Calculated properties

AlCoNb (#62), (010)-oriented surface, 5.8 Å film by HSEsol => electron work function 4.71 eV
SnAuPd (#107), (110)-oriented surface, 7.5 Å film by r2SCAN+SOC (remark: doubtful) => electron work function 4.56 eV
Bi2RhY (#129), (100)-oriented surface, 9.0 Å film by DFT-HSE06 (remark: doubtful) => electron work function 3.87 eV
Al2Zn3Cu4 (#164), (10-10)-oriented surface, 3.6 Å film by DFT-r2SCAN => electron work function 4.00 eV
Pd2AsTe (P21/c), (010) surface, 9.7 Å film by DFT-r2SCAN => electron work function 5.00 eV
MnB4, (010) film, about 11 Å thick by DFT-PBEsol => electron work function 5.86 eV
CuAg8, slab model of the (100) surface, about 9 Å thick ({731} on the underlying cubic axes), with Pd for the outermost Ag by BEEF-vdW => electron work function 4.72 eV
CrV (#227), (111)-oriented surface, 6.6 Å film by r2SCAN+rVV10 => electron work function 4.32 eV
ZnNi2Ca2 (#71), (100)-oriented surface, 8.2 Å film by DFT (LDA) => electron work function 3.12 eV
NiYGe2 (#63), (100)-oriented surface, 10.1 Å film by DFT-PBEsol => electron work function 4.13 eV
Ca2Cu2Si (C2/c), (010) surface, 11.0 Å film by DFT-r2SCAN => electron work function 3.16 eV
Ti3PN (Cmcm), (110) surface, 12.1 Å film by DFT (LDA) => electron work function 3.73 eV
AlAuTi (#216), (110)-oriented surface, 8.5 Å film by DFT (LDA) => electron work function 3.91 eV
Ru5WSc4 (#123), (110)-oriented surface, 8.9 Å film by HISS => electron work function 4.15 eV
TaNi2Te2 (Pnma), sheet, 2 layers by HSE12s => electron work function 4.59 eV
AlAg2Ti, slab model of the (110) surface, about 8 Å thick, with W for the outermost Ti by rMS-RPBEl => electron work function 4.33 eV
SrCa2Au3 (P4/mmm), (110) surface, 12.9 Å film by DFT-PBEsol => electron work function 2.82 eV
Al3Fe4Si (#123), (110)-oriented surface, 4.0 Å film by DFT-r2SCAN (remark: doubtful) => electron work function 4.49 eV
Al3Fe4Mn (#123), (110)-oriented surface, 4.0 Å film by DFT-HSE06 (remark: doubtful) => electron work function 4.31 eV
Sn2RhLa (#63), (001)-oriented surface, 9.2 Å film by rev-vdW-DF2 => electron work function 4.16 eV
BaAl2Ge2 (I4/mmm), (101) surface, 16.1 Å film by DFT-PBEsol => electron work function 4.05 eV
CuNiZrSi2 (#119), (100)-oriented surface, 5.6 Å film by HISS+SOC => electron work function 4.61 eV
ZnAg4Ca5 (#123), (101)-oriented surface, 14.3 Å film by DFT-HSE06 => electron work function 3.20 eV
RhCu2Se4 (#10), (001)-oriented surface, 5.7 Å film by DFT-PBEsol => electron work function 5.10 eV